With harmonic transition-state theory on rev-vdW-DF2, we obtain for the reaction IrCl(CO)3* → IrCl(CO)2* + CO* on Si-terminated IrSi(011) (axes b < a < c) precovered with 10.2 H per nm² (A = 1.57 nm²) (remark: this method missed its lab check on clean surfaces' barriers; the layer rearranges into a higher form than its reference, and a lower one may exist; may be too fast, as any rise to the separated fragments isn't counted) a log10 of the forward rate constant in s⁻¹ (200 °C) of 12.3, a log10 of the forward rate constant in s⁻¹ (300 °C) of 12.4, a log10 of the forward rate constant in s⁻¹ (400 °C) of 12.4 and a log10 of the reaction probability per collision from the gas (300 °C, if the layer doesn't block it) of 0.0. With harmonic transition-state theory on rev-vdW-DF2, we obtain for the reaction Cu(dmap)* → Cu* + dmap* on Al/Cu-terminated θ-CuAl2(101) (dmap: 1-dimethylamino-2-propoxide) (remark: this method missed its lab check on barriers) a log10 of the forward rate constant in s⁻¹ (200 °C) of 8.9, a log10 of the forward rate constant in s⁻¹ (300 °C) of 9.5, a log10 of the forward rate constant in s⁻¹ (400 °C) of 10.0 and a log10 of the backward rate constant in s⁻¹ (300 °C, per site at unit coverages) of 8.1.